Computed values

vitreous Na2Si2O5, reaction Si-O + HF → Si-F + H-O of one molecule with one Si-O bond, for one representative 1.67 Å Si–O bond, attacked Si coordinated by 4 O, leaving O by 2 Si, Si–O–Si angle 128°
functional: rev-vdW-DF2 on r2SCAN+rVV10 geometries
remark: not checked against measurements; a learned potential made the glass; other bonds change too; the search is unsure in glasses with a metal
pre-reaction complex (PRC) formation energy from the free gas molecule and the empty glass host: -0.94 eV

cleavage of the Ti–O bond by aqueous HF2⁻ in the Ti(OH)3-OTi(OH)3 cluster model of TiO2, 6 additional explicit water molecules, 1 M etchant, pathway in which the metal first binds the incoming group
functional: PBE0-D3(BJ)/SMD//B3LYP-D4
remark: this method missed its lab check; a lower path may exist; the metal has fewer neighbors than in many solids, so may react far more easily than its film; the metal may hold too few waters; ωB97M-V's barriers on metals are below measured ones; forms with a further bridge, which can be much lower, were left out
free energy of activation ΔG_act (25 °C, max. rise from reactants or any prior minimum): 38.3 kJ/mol
log10 of the Eyring rate constant per bond (s⁻¹) at 25 °C and 1 M etchant: 6.1

Ba-doped Sr4Ti3O10 (Ruddlesden-Popper phase, 4 Sr replaced per 2 formula units), most stable configuration found, relaxed to zero stress, Fmm2 symmetry
functional: HSE06 on r2SCAN+rVV10 geometries
remark: not checked against measurements
calculated bandgap: 3.41 eV

SiO2(101) (α-cristobalite, 4.9 single silanols/nm²), band of the bend of OH bonded to Si (mixed with the Si-O stretch of O bonded to Hf and Si; one mode per cell) at the reacting site after the step O-Hf(OMe)3* → O-HfH(OMe)2* + H2C=O (earlier: Hf(OMe)4 monomer binds at O-H and loses OMe as MeOH), cell area 1.6 nm²
functional: DFT (PBEsol)
remark: not checked against measurements; another conformer than in r2SCAN+rVV10; the product may have lower forms; rough, from few k-points
infrared intensity per cell, sum of the two in-plane polarizations: 24 km/mol

Hf0.5Zr0.5O2 in the centrosymmetric, antipolar orthorhombic Pbca structure, epitaxially strained to the (101) plane of the polar phase at +3% biaxial strain, in its own lowest-energy orientation, single Hf16Zr16O64 SQS
functional: r2SCAN+rVV10
remark: not checked against measurements
minimum pseudocubic lattice parameter: 5.107 Å
intermediate pseudocubic lattice parameter: 5.153 Å
max(a_pc, b_pc, c_pc): 5.191 Å

reaction Sc(Me-amd)3* → Sc(CH3NC(CH3)NCH2)(Me-amd)2* + H* on Sc/Si-terminated ScSi(010) (axes c < a < b), Me-amd: N,N'-dimethylacetamidinate
functional: harmonic transition-state theory on optB88-vdW//rev-vdW-DF2
remark: the same calculation in rev-vdW-DF2 missed its lab check on barriers
log10 k_fwd (s⁻¹) at 200 °C: 3.6
log10 k_fwd (s⁻¹) at 300 °C: 5.4
log10 k_fwd (s⁻¹) at 400 °C: 6.6
log10 of the backward rate constant in site⁻¹ s⁻¹ at 300 °C and unit coverages: 3.5
log10 γ at 300 °C, γ = reaction probability per gas-surface collision: 0.0

amorphous In-Ga oxide (In:Ga = 3:1), In atom (neighbours O at 2.05, 2.08, 2.12, 2.17 and 2.18 Å; nearest metal In at 3.25 Å; 2.64 Å from the defect) at an O vacancy (charge +2; the missing O was bonded to 4 In; nearest metals In at 2.5 Å, In at 2.6 Å, In at 2.7 Å, In at 2.8 Å and Ga at 2.9 Å)
functional: r2SCAN ΔSCF
remark: not checked against measurements; a learned potential made the glass; without the cell's charged background, about 0.2 eV higher per unit of positive charge
In 3d core-level binding energy shift relative to the In average in the defect-free film: 0.18 eV

Mo-site-doped 2H-MoS2 (P63/mmc) with an atomic ratio Ru/(Mo + Ru) of 4.17% (7.7×10²⁰ cm⁻³), 3D bulk layered phase, charge-neutral ordered dopants, undoped r2SCAN+rVV10 cell, mm2 dopant site, no spin-orbit
functional: HSE06 on r2SCAN+rVV10 geometries
remark: not checked against measurements; another form is close in energy, and other methods may prefer it
doping-induced conduction band edge shift (aligned at the host cores): 0.050 eV
remaining spectral weight at the bottom of the conduction band: 74 %
fraction of the conduction band edge state on ruthenium: 0.8 %

interstitial O in non-crystalline Ga-Zn oxide of metal ratio Ga:Zn = 5:1, site where it relaxes to a peroxide ion in the 0 charge state, with one O coordinated to Ga at 1.92 and 2.02 Å and the other to Zn at 1.99 Å and Ga at 2.05 Å
functional: HISS
remark: a learned potential made the glass; not checked against measurements, and a related check on crystals missed; one site in one model
trap depth E_c − E_t (0/2−): 2.46 eV
trap level E_t − E_v (0/2−): 1.98 eV

dissociation of Al(CH3CH(CH2)CH3)Cl* into AlCl* and CH3CH(CH2)CH3* on Al/Ru-terminated RuAl(110)
functional: RPBE//rev-vdW-DF2
activation energy from the adsorbed reactant: 0.33 eV

added K atom in a-ZnSnO3, q = +1, cell-to-cell mean
functional: r2SCAN meta-GGA
remark: a learned potential made the glass
K Bader charge, transition-state configuration of migration: 0.78 e
total magnetic moment at the transition state of migration: 0.0 μB
distance from K to its nearest atom at the transition state of migration: 2.26 Å
elastic strain energy of the glass network at the migration transition state: 2.66 eV

monoclinic HfO2 [P21/c], La_Hf–Ta_Hf pair, charge +1, spin 1/2, about C1 symmetry, nucleus: Hf with 7 O at 2.02 to 2.49 Å, 2.04 Å from the atom with the most spin
functional: HSE06 hybrid DFT
remark: the isotropic part lacks core polarization
hafnium-177 hyperfine interaction tensor eigenvalue closest to zero: -20.6 MHz
principal component of A(¹⁷⁷Hf) with the second-largest magnitude: -21.5 MHz
largest-magnitude principal value of the ¹⁷⁷Hf hyperfine tensor: -23.9 MHz

the intermediate in the aqueous cleavage of the Ge-Si bond of Ge(OH)3-SiH3 (a cluster model of SiGe) by acid hydrolysis with H3O⁺, 3 further explicit waters, etchant at 1 mol/L, dissociative path; at this point: with the bond broken and nothing in its place
functional: B3LYP-D4/C-PCM
d(Ge–Si) for the bond to the leaving group: 3.188 Å

aqueous oxidation of the Ge-Si bond of GeH2-Si on an edge of a ten-atom cage cut from silicon and capped with H, as on a (100) face, with Si elsewhere (a cluster model of SiGe) by peracetic acid, with 3 extra explicit solvent waters and 1 molar etchant, an alternative (concerted oxidation) to the lowest-lying pathway found
functional: ωB97M-V/SMD//B3LYP-D4
remark: this method missed its lab check; ωB97M-V's barriers for Ge and SiGe are far above those from measured etch rates
free energy of activation ΔG_act (25 °C, max. rise from reactants or any prior minimum): 118.4 kJ/mol

diffusion of the pair of substitutional Si and a vacancy on Al sites along the Σ5 (310)[001] symmetric tilt grain boundary in CsCl-type IrAl
functional: RPBE
remark: not checked against measurements
segregation energy relative to the same defect in bulk IrAl (negative = favourable): -0.26 eV

W_Ni defect at the Σ9 (221)[1-10] symmetric tilt GB in CsCl-type NiAl, 4.06 at/nm² of solute
functional: PBEsol + Landauer transport
remark: the same calculation in r2SCAN missed its lab check on pure metals' clean boundaries; a lower structure may exist; may not be converged
solute contribution to the specific grain boundary resistance: 0.24 fΩ m²
resistance-area product: 1.31 fΩ m²
average reflection probability R: 58.1 %
Landauer conductance divided by cross-sectional area: 0.4453 ×10¹⁵ S/m²